| compound | functional | remark | result |
|---|---|---|---|
| P6_3mc InN(0001)A/P-3m1 Pr2O2Se(0001) | r²SCAN+rVV10 | - | work of separation 1.70 J/m2; minimum interfacial distance 2.10 Å |
| Fd-3m LaRh2(110) on Cmcm TaB(111) | r²SCAN+rVV10 | - | work of separation 4.63 J/m2; minimum interfacial distance 2.14 Å; ΔΦ (LaRh2 relative to TaB) -0.575 eV |
| Fm-3m Au(111)/P-42_1m BaSe3(100) Schottky contact | r²SCAN+rVV10 with HSE06 band edges | this method failed a lab check: a barrier's change between two metals on one substrate | n-type SBH 0.729 eV; p-type SBH 1.13 eV |
| NaNb0.5Ta0.5O3–KNb0.5Ta0.5O3 heterointerface, coherently strained to (001)-oriented SrTiO3 | a dielectric-dependent hybrid + spin-orbit coupling | - | ΔEv (NaNb0.5Ta0.5O3 relative to KNb0.5Ta0.5O3) -0.0827 eV; calculated band gap of NaNb0.5Ta0.5O3 3.91 eV; calculated band gap of KNb0.5Ta0.5O3 3.38 eV |
| F-43m ZnTe(110)/Pnma Ca2SiO4(100) | r²SCAN+rVV10 | - | work of separation 0.473 J/m2; minimum interfacial distance 1.99 Å; interface dipole Δ 2.19 eV |
| Pm-3m RuAl(100) on P42/mnm MoO2(001), fit 4 | r²SCAN+rVV10 | - | work of separation 3.50 J/m2; minimum interfacial distance 1.97 Å; ΔΦ (RuAl relative to MoO2) -0.128 eV |
| P6_3/mmc NiSb(10-11)/F-43m ErNiSb(110) Schottky contact | r²SCAN+rVV10 with HSE06 band edges | this method failed a lab check: a barrier's change between two metals on one substrate; 4f levels left out | n-type SBH 0.263 eV; p-type SBH 0.135 eV |
| Pmc2_1 AlGaN2(100) [wurtzite (11-20)] on a Cmc2_1 Zn2PN3(100) substrate | r²SCAN+rVV10 with HSE06 band edges | - | ΔEv (AlGaN2 relative to Zn2PN3) 0.209 eV; ΔEc (AlGaN2 relative to Zn2PN3) 0.386 eV |
| R-3m LiPb(10-11)/P2_1/c LaVO4(001) Schottky contact | r²SCAN+rVV10 with HSE06 band edges | this method failed a lab check: a barrier's change between two metals on one substrate | n-type SBH 0.601 eV; p-type SBH 4.52 eV |
| I-4 ZnAl2Se4(100)/I4/mmm K2HgO2(001) | r²SCAN+rVV10 | - | work of separation 0.174 J/m2; minimum interfacial distance 3.02 Å; interface dipole Δ 0.950 eV |
| P4_2/mnm GeO2(110) on an I-42d AgGaSe2(101) substrate | r²SCAN+rVV10 with HSE06 band edges | - | ΔEv (GeO2 relative to AgGaSe2) -2.82 eV; ΔEc (GeO2 relative to AgGaSe2) -0.455 eV |
| Pm-3n Nb3Pt(110) on I41/amd TiO2(101) | r²SCAN+rVV10 with HSE06 band edges | this method failed a lab check: a barrier's change between two metals on one substrate | n-type SBH 0.158 eV; p-type SBH 3.43 eV |
| Im-3m V(100) on I4/mmm Sr4P2O(001) | r²SCAN+rVV10 with HSE06 band edges | this method failed a lab check: a barrier's change between two metals on one substrate | n-type SBH -0.123 eV; p-type SBH 2.03 eV |
| Fm-3m NbN(100)/Imma Zn2SnO4(001) [spinel (100)] Schottky contact | r²SCAN+rVV10 with HSE06 band edges | this method failed a lab check: a barrier's change between two metals on one substrate | n-type SBH -0.307 eV; p-type SBH 3.12 eV |
| I4/mmm ZrAl3(001)/Fm-3m ErAs(100) | r²SCAN+rVV10 | - | work of separation 2.17 J/m2; minimum interfacial distance 2.71 Å; ΔΦ (ZrAl3 relative to ErAs) 0.126 eV |
| R-3m KLuS2(10-14) on a F-43m GaP(110) substrate | r²SCAN+rVV10 with HSE06 band edges | - | ΔEv (KLuS2 relative to GaP) -0.789 eV; ΔEc (KLuS2 relative to GaP) 0.281 eV |